LiNbO3-type PbZnO3 (temp. 300 K) was studied in r2SCAN, where its lattice thermal conductivity (a) equals 5.6 W/(m K), its lattice thermal conductivity (b) equals 5.6 W/(m K) and its lattice thermal conductivity (c) equals 5.3 W/(m K). Within r2SCAN, Zr3Te [I-4, No. 82] (temp. 600 K) (remark: metallic, and in good metals electrons carry most of the heat; the lattice part leaves out scattering by electrons, so may be too high) is found to have a lattice thermal conductivity (a) of 1.4 W/(m K), a lattice thermal conductivity (b) of 1.4 W/(m K) and a lattice thermal conductivity (c) of 2.2 W/(m K). Mn2CoGa [Imm2, No. 44] (temp. 300 K) was studied in r2SCAN (remark: metallic, and in good metals electrons carry most of the heat; the lattice part leaves out scattering by electrons, so may be too high), where its lattice thermal conductivity equals 15 W/(m K), its isotopically pure lattice thermal conductivity equals 15 W/(m K), its lattice thermal conductivity in 100 nm grains equals 12 W/(m K), its lattice thermal diffusivity equals 5.1 mm²/s, its isochoric heat capacity equals 2.94 MJ/(m³ K) and its heat capacity weighted anharmonic linewidth percent of frequency equals 0.73. Within r2SCAN, β-WB (temp. 600 K) (remark: metallic, and in good metals electrons carry most of the heat; by r2SCAN, their part is 56 W/(m K) at 300 K; the lattice part leaves out scattering by electrons, so may be too high) is found to have a lattice thermal conductivity of 13 W/(m K), an isotopically pure lattice thermal conductivity of 14 W/(m K), a lattice thermal conductivity in 100 nm grains of 9.5 W/(m K), a lattice thermal diffusivity of 3.6 mm²/s, an isochoric heat capacity of 3.68 MJ/(m³ K) and a heat capacity weighted anharmonic linewidth percent of frequency of 2.5. HgZn2Te3 [Cc, No. 9] (temp. 300 K) was studied in r2SCAN+rVV10, where its lattice thermal conductivity equals 1.7 W/(m K), its isotopically pure lattice thermal conductivity equals 1.7 W/(m K), its lattice thermal conductivity in 100 nm grains equals 0.98 W/(m K), its lattice thermal diffusivity equals 1.3 mm²/s, its isochoric heat capacity equals 1.34 MJ/(m³ K) and its heat capacity weighted anharmonic linewidth percent of frequency equals 2.4. Within r2SCAN, Sr3EuRhO6 [R-3c] (at 600 K) is found to have a lattice thermal conductivity (a) of 1.9 W/(m K), a lattice thermal conductivity (b) of 1.9 W/(m K) and a lattice thermal conductivity (c) of 3.1 W/(m K). BaSiO3 [C2/c, No. 15] (temp. 600 K) was studied in r2SCAN, where its lattice thermal conductivity equals 1.5 W/(m K), its isotopically pure lattice thermal conductivity equals 1.5 W/(m K), its lattice thermal conductivity in 100 nm grains equals 1.2 W/(m K), its lattice thermal diffusivity equals 0.70 mm²/s, its isochoric heat capacity equals 2.16 MJ/(m³ K) and its heat capacity weighted anharmonic linewidth percent of frequency equals 4.6. Sr3(BO3)P [P63/mmc, No. 194] (temp. 600 K) was studied in r2SCAN, where its lattice thermal conductivity equals 1.6 W/(m K), its isotopically pure lattice thermal conductivity equals 1.6 W/(m K), its lattice thermal conductivity in 100 nm grains equals 1.3 W/(m K), its lattice thermal diffusivity equals 0.80 mm²/s, its isochoric heat capacity equals 1.97 MJ/(m³ K) and its heat capacity weighted anharmonic linewidth percent of frequency equals 5.2. Within r2SCAN, Sr3P14 [P21/c, No. 14] (temp. 600 K) is found to have a lattice thermal conductivity (a) of 0.47 W/(m K), a lattice thermal conductivity (b) of 0.34 W/(m K) and a lattice thermal conductivity (c) of 0.39 W/(m K). BaUTe4 [C2/m, No. 12] (temp. 600 K) was studied in r2SCAN+rVV10 (remark: metallic, and in good metals electrons carry most of the heat; the lattice part leaves out scattering by electrons, so may be too high), where its lattice thermal conductivity (a) equals 0.48 W/(m K), its lattice thermal conductivity (b) equals 0.86 W/(m K) and its lattice thermal conductivity (c) equals 0.51 W/(m K). Ag2MgSnTe4 [I-4, No. 82] (temp. 300 K) was studied in r2SCAN+rVV10, where its lattice thermal conductivity equals 1.1 W/(m K), its isotopically pure lattice thermal conductivity equals 1.1 W/(m K), its lattice thermal conductivity in 100 nm grains equals 0.66 W/(m K), its lattice thermal diffusivity equals 0.87 mm²/s, its isochoric heat capacity equals 1.21 MJ/(m³ K) and its heat capacity weighted anharmonic linewidth percent of frequency equals 4.8. Ca2VO3 [Immm] (at 300 K) was studied in r2SCAN+U, where its lattice thermal conductivity (a) equals 27 W/(m K), its lattice thermal conductivity (b) equals 24 W/(m K) and its lattice thermal conductivity (c) equals 22 W/(m K). InGa2CrS6 [C2/c] (at 300 K) was studied in r2SCAN, where its lattice thermal conductivity equals 2.2 W/(m K), its isotopically pure lattice thermal conductivity equals 2.2 W/(m K), its lattice thermal conductivity in 100 nm grains equals 1.2 W/(m K), its lattice thermal diffusivity equals 1.2 mm²/s, its isochoric heat capacity equals 1.82 MJ/(m³ K) and its heat capacity weighted anharmonic linewidth percent of frequency equals 4.0. Pb2OClF [Cmme, No. 67] (temp. 300 K) was studied in r2SCAN, where its lattice thermal conductivity (a) equals 2.2 W/(m K), its lattice thermal conductivity (b) equals 0.85 W/(m K) and its lattice thermal conductivity (c) equals 1.4 W/(m K). Within r2SCAN, PtP2 [Pnnm, No. 58] (temp. 300 K) is found to have a lattice thermal conductivity of 77 W/(m K), an isotopically pure lattice thermal conductivity of 80 W/(m K), a lattice thermal conductivity in 100 nm grains of 25 W/(m K), a lattice thermal diffusivity of 36 mm²/s, an isochoric heat capacity of 2.14 MJ/(m³ K) and a heat capacity weighted anharmonic linewidth percent of frequency of 0.18. In the lab, PtP2 (Pa-3) shows a thermal conductivity of 0.26 W/(cm K) (polycrystal, 300 K, hot-pressed sample). Within r2SCAN, Ba2Zr7O16 [R-3] (at 600 K) is found to have a lattice thermal conductivity (a) of 2.6 W/(m K), a lattice thermal conductivity (b) of 2.6 W/(m K) and a lattice thermal conductivity (c) of 3.2 W/(m K). PtScTaO6 [P42nm, No. 102] (temp. 300 K) was studied in r2SCAN, where its lattice thermal conductivity (a) equals 15 W/(m K), its lattice thermal conductivity (b) equals 15 W/(m K) and its lattice thermal conductivity (c) equals 16 W/(m K). Within r2SCAN, Al2SiS [I-42d, No. 122] (temp. 300 K) is found to have a lattice thermal conductivity of 24 W/(m K), an isotopically pure lattice thermal conductivity of 24 W/(m K), a lattice thermal conductivity in 100 nm grains of 12 W/(m K), a lattice thermal diffusivity of 15 mm²/s, an isochoric heat capacity of 1.62 MJ/(m³ K) and a heat capacity weighted anharmonic linewidth percent of frequency of 0.85. RbI3 [Pnma, No. 62] (temp. 300 K) was studied in r2SCAN+rVV10, where its lattice thermal conductivity (a) equals 0.30 W/(m K), its lattice thermal conductivity (b) equals 0.23 W/(m K) and its lattice thermal conductivity (c) equals 0.28 W/(m K). Er2SiO4Se [Pbcm] (at 300 K) was studied in r2SCAN, where its lattice thermal conductivity equals 2.8 W/(m K), its isotopically pure lattice thermal conductivity equals 2.8 W/(m K), its lattice thermal conductivity in 100 nm grains equals 2.2 W/(m K), its lattice thermal diffusivity equals 1.2 mm²/s, its isochoric heat capacity equals 2.29 MJ/(m³ K) and its heat capacity weighted anharmonic linewidth percent of frequency equals 1.8. Within r2SCAN, La8O8Te3Se [P4/mmm, No. 123] (temp. 600 K) is found to have a lattice thermal conductivity (a) of 3.8 W/(m K), a lattice thermal conductivity (b) of 3.8 W/(m K) and a lattice thermal conductivity (c) of 1.1 W/(m K). Within r2SCAN+U, Ba3Fe2RhO9 [P63mc, No. 186] (temp. 300 K) is found to have a lattice thermal conductivity of 3.0 W/(m K), an isotopically pure lattice thermal conductivity of 3.0 W/(m K), a lattice thermal conductivity in 100 nm grains of 2.3 W/(m K), a lattice thermal diffusivity of 1.2 mm²/s, an isochoric heat capacity of 2.56 MJ/(m³ K) and a heat capacity weighted anharmonic linewidth percent of frequency of 2.5. ordered Ba0.5Sr0.5AgSeF [P4mm, No. 99] (temp. 300 K) was studied in r2SCAN, where its lattice thermal conductivity equals 0.95 W/(m K), its isotopically pure lattice thermal conductivity equals 0.96 W/(m K), its lattice thermal conductivity in 100 nm grains equals 0.85 W/(m K), its lattice thermal diffusivity equals 0.51 mm²/s, its isochoric heat capacity equals 1.86 MJ/(m³ K) and its heat capacity weighted anharmonic linewidth percent of frequency equals 7.2. Sc3Te2S2 [C2/m, No. 12] (temp. 300 K) was studied in r2SCAN (remark: metallic, and in good metals electrons carry most of the heat; the lattice part leaves out scattering by electrons, so may be too high), where its lattice thermal conductivity equals 6.0 W/(m K), its isotopically pure lattice thermal conductivity equals 6.1 W/(m K), its lattice thermal conductivity in 100 nm grains equals 3.8 W/(m K), its lattice thermal diffusivity equals 3.7 mm²/s, its isochoric heat capacity equals 1.62 MJ/(m³ K) and its heat capacity weighted anharmonic linewidth percent of frequency equals 1.3.